DFT results

AlOsRuTi (F-43m) by r²SCAN => magnetic moment 0.0 μB/atom